compound	case	method	remark	harmonic freq. (intensity-weighted avg.) [cm-1]	harmonic band position after H → D exchange [cm-1]
hydroxylated α-cristobalite SiO₂(101) (single silanols, 4.9 OH/nm²)	band of the rock of CH3 bonded to Si (mixed with the antisymmetric Si-C stretch of CH3 bonded to Si; the 2nd highest in wavenumber of 3 such; 2 modes per cell) at the reacting site before the step O-SiMe3* + WF6 → O-WF5* + SiMe3F (earlier: SiMe3(NMe2) binds at O-H and loses NMe2 as HNMe2), 1.6 nm² per periodic cell	r²SCAN+rVV10	such values missed their lab check in r2SCAN+rVV10	763	621